## amorphous-phase Ga₂O₃, Ga atom (bonded to 4 O; 3.39 Å from the defect) at an O vacancy holding two H (charge 0; as two H on metals; the missing O was bonded to 3 Ga; nearest metals Ga at 1.6 Å, Ga at 1.8 Å, Ga at 2.7 Å, Ga at 2.8 Å and Ga at 3.4 Å)
r2SCAN meta-GGA results
remark: such values missed their lab check; a learned potential made the glass
⁷¹Ga quadrupolar coupling constant C_Q: 35.0 MHz
η (EFG): 0.33

## amorphous-phase InGaZnO₄, Ga atom (bonded to 4 O; 3.46 Å from the defect) at an O vacancy holding one H (charge +1; as H on metal; the missing O was bonded to 1 Ga and 2 Zn; nearest metals Zn at 1.8 Å, Zn at 2.6 Å, Ga at 3.5 Å, Zn at 3.6 Å and Zn at 3.6 Å)
LAK on r2SCAN geometries results
remark: such values missed their lab check; a learned potential made the glass; includes a lasting rearrangement of the glass
⁷¹Ga quadrupolar coupling constant C_Q: 8.0 MHz

## amorphous In-Ga-Zn-O (In:Ga:Zn = 2:1:1), Ga atom (bonded to 4 O; 3.54 Å from the defect) at an O vacancy (charge +2; the missing O was bonded to 2 In and 2 Zn; nearest metals Zn at 1.8 Å, Zn at 2.1 Å, In at 2.3 Å, In at 2.7 Å and Ga at 3.3 Å)
LAK on r2SCAN geometries results
remark: such values missed their lab check; a learned potential made the glass; includes a lasting rearrangement of the glass
⁷¹Ga quadrupolar coupling constant C_Q: 9.7 MHz

## amorphous Ga-Zn-O with Ga:Zn = 1:1, Ga atom (bonded to 4 O; 3.70 Å from the defect) at interstitial H (charge -1; as a hydroxyl; nearest metals Ga at 2.3 Å, Zn at 2.5 Å, Zn at 2.8 Å, Zn at 2.9 Å and Zn at 3.0 Å)
r2SCAN meta-GGA results
remark: such values missed their lab check; a learned potential made the glass; metals trap two of the electrons, and in HSE06 such forms are almost never as stable as charge +1; includes a lasting rearrangement of the glass; the sign means little, as η is near 1
⁷¹Ga quadrupolar coupling constant C_Q: 19.9 MHz
η (EFG): 0.98